Simulation summary

[LDA] cesium hexachlorocerate(IV) [Fm3̄m] (remark: doubtful): hole mass (harmonic mean over directions) = 2.137 m_e
[vdW-DF-cx] C₆H₂₂Br₄N₂Sn [P1̄], at 1 GPa: hole mass (harmonic mean over directions) = 2.291 m_e